compound & space group & functional & result \\
\hline
BrI$_{7}$Sn$_{4}$ & P3m1 & r²SCAN+rVV10 & band centre from the valence band top (filled shells, Br 4p) -2.87 eV \\
Br$_{5}$ClSn$_{3}$ & Cmmm & r²SCAN+rVV10 & band centre from the valence band top (filled shells, Cl 3p) -3.37 eV \\
Rb$_{5}$S$_{4}$Tl & Pmmn & r²SCAN+rVV10 & band centre from the valence band top (filled shells, S 3p) -0.51 eV \\
Cl$_{6}$CuHgTl$_{2}$ & C2/m & r²SCAN+U+rVV10 & band centre from the valence band top (filled shells, Hg 5d) -5.95 eV; electrons per atom (filled shells, Cl 3p) 5.5; band centre from the valence band top (filled shells, Cl 3p) -2.06 eV \\
Tl3Dy3HfS8 & R-3m & r²SCAN+rVV10 & band centre from the valence band top (filled shells, S 3p) -2.61 eV \\
Ba$_{2}$MgSe$_{5}$Th & Cmc2$_{1}$ & r²SCAN+rVV10 & band centre from the valence band top (filled shells, Se 4p) -1.44 eV \\
Rb3Sr2PaS6 & C2/m & r²SCAN+rVV10 & band centre from the valence band top (filled shells, S 3p) -0.99 eV \\
CoCu$_{2}$S$_{4}$Si & I$\bar{4}$2m & r²SCAN & band centre from the valence band top (filled shells, S 3p) -4.52 eV \\
Fr$_{2}$S$_{2}$SeSn & C2/m & r²SCAN+rVV10 & band centre from the valence band top (filled shells, S 3p) -1.51 eV \\
RbSbH2Cl8 & P-1 & r²SCAN+rVV10 & band centre from the valence band top (filled shells, H 1s) -5.04 eV; electrons per atom (filled shells, Cl 3p) 5.4; band centre from the valence band top (filled shells, Cl 3p) -1.56 eV \\
AgSTl & Pnma & r²SCAN & band centre from the valence band top (filled shells, S 3p) -2.77 eV \\
Pb5H2Cl12 & P-1 & r²SCAN+rVV10 & band centre from the valence band top (filled shells, Cl 3p) -1.68 eV \\
AgBrCl$_{6}$Mo & P1 & r²SCAN+rVV10 & band centre from the valence band top (filled shells, Cl 3p) -3.02 eV \\
Cs3GeAsSe5 & P21/c & r²SCAN+rVV10 & band centre from the valence band top (filled shells, As 4s) -10.27 eV; electrons per atom (filled shells, As 4p) 2.9; electrons per atom (filled shells, Se 4p) 4.7; band centre from the valence band top (filled shells, Se 4p) -1.48 eV \\
Br$_{6}$CeKNa & P4$_{2}$nm & r²SCAN+rVV10 & band centre from the valence band top (filled shells, Br 4p) -1.19 eV \\
Ag$_{2}$SSe$_{3}$SnSr & P1 & r²SCAN+rVV10 & band centre from the valence band top (filled shells, Se 4p) -3.68 eV; electrons per atom (filled shells, S 3p) 4.9; band centre from the valence band top (filled shells, S 3p) -3.96 eV \\